## amorphous hydrogenated silicon nitride (SiN:H) with 20 atomic percent hydrogen (simulation cell Si<sub>44</sub>N<sub>62</sub>H<sub>26</sub>), reaction Si-N + H2S → Si-SH + H-N of one molecule with one Si-N bond, at one 1.77 Å bond picked as typical, with the attacked Si bonded to 1 H and 3 N, and the leaving N to 3 Si at angles of 106° and 126° to the bond, with the molecule beside it, before it reacts
r²SCAN+rVV10 results
remark: the glass is a bond-switching model
Si(attacked)–N(leaving) distance: 1.78 Å
interatomic distance from the attacked Si center to the S of the reacting molecule: 3.93 Å
separation between the incoming molecule's S and the transferred H: 1.34 Å
N(leaving)–H(transferred) distance: 2.60 Å

## a-Si<sub>4</sub>O<sub>5</sub>N<sub>2</sub>, reaction Si-N + H2O → Si-OH + H-N of one molecule with one Si-N bond, at one 1.75 Å bond picked for a low transition state, with the attacked Si bonded to 2 O and 2 N, and the leaving N to 3 Si at angles of 115° and 129° to the bond, in the product
r²SCAN+rVV10 results
remark: a learned potential made the glass; the attacked bond doesn't fully break
Si(attacked)–N(leaving) distance: 2.00 Å
interatomic distance from the attacked Si center to the O of the reacting molecule: 1.69 Å
separation between the incoming molecule's O and the transferred H: 1.82 Å
N(leaving)–H(transferred) distance: 1.04 Å

## a-SiCN:H with 21 at.% H (modeled as Si<sub>46</sub>N<sub>32</sub>C<sub>26</sub>H<sub>28</sub>), reaction Si-N + NH3 → Si-NH2 + H-N of one molecule with one Si-N bond, at one 1.81 Å bond picked as typical, with the attacked Si bonded to 3 N and 1 C, and the leaving N to 3 Si at angles of 113° and 121° to the bond, in the product
r²SCAN+rVV10 results
remark: the glass is a bond-switching model; other bonds change too
Si(attacked)–N(leaving) distance: 2.54 Å
interatomic distance from the attacked Si center to the N of the reacting molecule: 1.86 Å
separation between the incoming molecule's N and the transferred H: 3.09 Å
N(leaving)–H(transferred) distance: 1.02 Å

## a-SiCN:H with 39 at.% H (modeled as Si<sub>36</sub>N<sub>22</sub>C<sub>28</sub>H<sub>54</sub>), reaction Si-N + HCl → Si-Cl + H-N of one molecule with one Si-N bond, at one 1.77 Å bond picked as typical, with the attacked Si bonded to 1 N and 3 C, and the leaving N to 3 Si at angles of 113° and 119° to the bond, in the product
r²SCAN+rVV10 results
remark: the glass is a bond-switching model
Si(attacked)–N(leaving) distance: 3.30 Å
interatomic distance from the attacked Si center to the Cl of the reacting molecule: 2.14 Å
separation between the incoming molecule's Cl and the transferred H: 2.15 Å
N(leaving)–H(transferred) distance: 1.02 Å